Computed values

Within HISS, chlorine substituting for oxygen in amorphous indium zinc oxide with In:Zn = 1:3 (remark: a learned potential made the glass; not checked against measurements; some of the neutral vacancies are shallow in r2SCAN, and may ionise in a larger cell) is found to have a standard deviation over sites of the Fermi level, counted upwards from the conduction band minimum, at which the ion takes two electrons and parts into a neutral O vacancy and a distant ion (charge +1) of 0.36 eV.